Calculated properties

compound; symmetry; case; theory; remark; result
a-InGaZnO (In:Ga:Zn = 1:3:2); -; Ga atom (bonded to 4 O at 1.80 to 1.93 Å), defect-free, quenched sample 6; HSE06 on r2SCAN geometries; "such values missed their lab check; a learned potential made the glass"; ⁷¹Ga C_Q -21.0 MHz
HfO2; Pca21; Ta on Hf's site next to Y on Hf's site, charge +1, spin 1/2, about C1 symmetry, nucleus: Hf with 7 O at 2.03 to 2.28 Å, 4.53 Å from the atom with the most spin; r2SCAN on HSE06 geometries; the electron may be partly the host's own; spin-up minus spin-down electron count in the atom's Voronoi cell 0.000 electrons